## BaSiV2O8 (P-3m1)
DFT-PBEsol results
⟨ε_∞⟩: 3.798
directionally averaged long-wavelength refractive index: 1.949
optical birefringence (extraordinary minus ordinary): -0.087

## Fr4K2ICl5 (P-3m1)
SCAN+rVV10 results
hole effective mass (harmonic mean over directions): 1.845 m_e

## Sr3Sc2O7 (I4/mmm), biaxially strained by +1.5% in the (001) plane
MACE-MPA-0 (machine-learned potential) results
mean atomic volume: 15.1 A^3/atom

## NbAg7 (Fm-3m)
DFT-PBEsol results
remark: without LO-TO splitting
top zone-centre optical mode: 189 cm⁻¹

## C2H8N6NiS2 (P21/c), at 2 GPa
DD-r²SCANH results
calculated band-gap energy: 4.70 eV

## CaZrSi2O7 (C2)
DFT-HSE06 results
remark: doubtful
conduction-band effective mass: 2.21 m_e

## Sb2Ga2SSe5 (P-3m1), under uniaxial strain of +1% in the [11-20] direction, other dimensions fixed
r²SCAN+D3(BJ) results
mean NN distance: 2.667 angstrom
minimum distance from Sb to its nearest neighbors: 2.741 angstrom
longest Sb bond length in the first coordination shell: 2.870 angstrom

## MgSc2Ir (P4/mmm)
DFT-HSE06 results
density of states N(E) averaged over approximately E_F ± 0.2 eV: 0.339 states/eV per atom
Fermi-surface average of v_F: 6.918 10⁵ m/s

## Ge2Bi2S5 (Cm)
DFT-PBEsol results
hole effective mass (harmonic mean over directions): 0.356 m_e

## lutetium scandate (R3c)
DFT-r2SCAN results
formation enthalpy: -3.83 eV per atom

## BaCa3Te4 (Cmmm)
DFT-HSE06 results
elastic Debye temperature θ_D: 224.6 K

## Co7Pd2 (P-62m)
DFT-r2SCAN results
K_0: 204 GPa